crystal, space group, case, method, result
Nb3Mg5O12, R3c, "double counting: following, bands: r2scan, kelvin: 600", "r2SCAN+DMFT at 600 K, paramagnetic", "paramagnetic DMFT band gap 0.0 eV; mass enhancement m*/m from DFT+DMFT 1.35; γ_DMFT per f.u. 29.8 mJ/(mol K²); largest long-time local moment (z component, paramagnetic DMFT) 0.27 μB; largest instantaneous local magnetic moment along one axis from DMFT 1.38 μB"
Al2Fe3Y, P6/mmm, "double counting: fixed, bands: r2scan, kelvin: 600", "r2SCAN+DMFT at 600 K with a fixed double counting, paramagnetic", paramagnetic DMFT band gap 0.0 eV
Cr4CH3, Pm-3m, "double counting: fixed, bands: pbesol, kelvin: 600", "PBEsol+DMFT at 600 K with a fixed double counting, paramagnetic", "paramagnetic DMFT band gap 0.0 eV; mass enhancement m*/m from DFT+DMFT 1.64; γ_DMFT per f.u. 22.7 mJ/(mol K²); largest long-time local moment (z component, paramagnetic DMFT) 0.90 μB; largest instantaneous local magnetic moment along one axis from DMFT 2.34 μB"
MAX-phase GaCr2N, -, "double counting: fixed, bands: pbesol, kelvin: 600", "PBEsol+DMFT at 600 K with a fixed double counting, paramagnetic", paramagnetic DMFT band gap 0.0 eV; long-lived local magnetic moment (DMFT) 2.05 μB; instantaneous local moment (DFT+DMFT) 2.74 μB
Fe2Ba3O8, C2/m, "double counting: following, bands: r2scan, kelvin: 600", "r2SCAN+DMFT at 600 K, paramagnetic", paramagnetic DMFT band gap 0.0 eV; instantaneous local moment (DFT+DMFT) 1.68 μB
Pd8NiSr3, P-6m2, "double counting: fixed, bands: r2scan, kelvin: 600", "r2SCAN+DMFT at 600 K with a fixed double counting, paramagnetic", "paramagnetic DMFT band gap 0.0 eV; largest long-time local moment (z component, paramagnetic DMFT) 0.88 μB; largest instantaneous local magnetic moment along one axis from DMFT 1.04 μB"
NiMn5Si6, P2_1, "double counting: fixed, bands: r2scan, kelvin: 600", "r2SCAN+DMFT at 600 K with a fixed double counting, paramagnetic", "paramagnetic DMFT band gap 0.0 eV; largest long-time local moment (z component, paramagnetic DMFT) 0.65 μB"
ZrMnSi, Pnma, "double counting: fixed, bands: pbesol, kelvin: 600", "PBEsol+DMFT at 600 K with a fixed double counting, paramagnetic", "paramagnetic DMFT band gap 0.0 eV; largest long-time local moment (z component, paramagnetic DMFT) 2.30 μB; largest instantaneous local magnetic moment along one axis from DMFT 2.89 μB"